Task: estimate the detailed balance with unit sticking on rev-vdW-DF2 result for Al(CH3CH(CH2)CH3)3 adsorbed on Al/Cu-terminated η2-CuAl(001) (axes b < c < a) (remark: this method missed its lab check on binding energies; a pose with a barely broken bond is lower; some starts fell apart, so it may be short-lived).
Answer: log10 of the desorption rate constant in s⁻¹ (200 °C) 3.0, log10 of the desorption rate constant in s⁻¹ (300 °C) 5.7 and log10 of the desorption rate constant in s⁻¹ (400 °C) 7.6

Task: estimate the detailed balance with unit sticking on RPBE//rev-vdW-DF2 result for Al(CH3)2F on Al-terminated NiAl(100) (remark: the same calculation in rev-vdW-DF2 missed its lab check on binding energies; some starts fell apart, so it may be short-lived).
Answer: log10 of the desorption rate constant in s⁻¹ (200 °C) 5.4, log10 of the desorption rate constant in s⁻¹ (300 °C) 7.4 and log10 of the desorption rate constant in s⁻¹ (400 °C) 8.8

Q: What does detailed balance with unit sticking on RPBE//rev-vdW-DF2 give for CuCl adsorbate on Al/Cu-terminated θ-phase CuAl2(101) (remark: the same calculation in rev-vdW-DF2 missed its lab check on binding energies)?
A: The log10 of the desorption rate constant in s⁻¹ (200 °C) is -13.2, the log10 of the desorption rate constant in s⁻¹ (300 °C) is -8.1 and the log10 of the desorption rate constant in s⁻¹ (400 °C) is -4.6.

Q: What does detailed balance with unit sticking on rev-vdW-DF2 give for Pt(CH3)3Cp adsorbed on Pt(111) (remark: this method missed its lab check on binding energies)?
A: The log10 of the desorption rate constant in s⁻¹ (200 °C) is 4.8, the log10 of the desorption rate constant in s⁻¹ (300 °C) is 7.1 and the log10 of the desorption rate constant in s⁻¹ (400 °C) is 8.7.

Q: What does detailed balance with unit sticking on optB88-vdW//rev-vdW-DF2 give for RhCl(CO)2 on the (100) surface of rhodium (remark: the same calculation in rev-vdW-DF2 missed its lab check on binding energies; some starts fell apart, so it may be short-lived)?
A: The log10 of the desorption rate constant in s⁻¹ (200 °C) is -24.1, the log10 of the desorption rate constant in s⁻¹ (300 °C) is -16.9 and the log10 of the desorption rate constant in s⁻¹ (400 °C) is -11.8.

Q: What does detailed balance with unit sticking on optB88-vdW//rev-vdW-DF2 give for CH3CH2CH2CH3 adsorbed on the Co/Si-terminated CoSi2(110) surface (remark: the same calculation in rev-vdW-DF2 missed its lab check on binding energies)?
A: The log10 of the desorption rate constant in s⁻¹ (200 °C) is 10.3, the log10 of the desorption rate constant in s⁻¹ (300 °C) is 11.2 and the log10 of the desorption rate constant in s⁻¹ (400 °C) is 11.8.

Q: What does detailed balance with unit sticking on rev-vdW-DF2 give for Al(C2H5)Cl2 at Al-terminated ZrAl3(110) (D0₂₃ phase) (remark: this method missed its lab check on binding energies)?
A: The log10 of the desorption rate constant in s⁻¹ (200 °C) is -3.1, the log10 of the desorption rate constant in s⁻¹ (300 °C) is 0.5 and the log10 of the desorption rate constant in s⁻¹ (400 °C) is 3.0.

Task: estimate the detailed balance with unit sticking on r2SCAN+rVV10//rev-vdW-DF2 result for Hdmap adsorbed on Al-terminated Ni2Al3(10-11) (Hdmap: 1-dimethylamino-2-propanol) (remark: the same calculation in rev-vdW-DF2 missed its lab check on binding energies).
Answer: log10 of the desorption rate constant in s⁻¹ (200 °C) 3.5, log10 of the desorption rate constant in s⁻¹ (300 °C) 6.1 and log10 of the desorption rate constant in s⁻¹ (400 °C) 7.9